Calculated properties

## Fe (Im-3m), interstitial C (C_i), ferromagnetic, most stable site, C next to 6 Fe
RPBE results
nearest C–Fe separation: 1.78 angstrom
distance from C to the nearest ideal Fe lattice site: 1.43 angstrom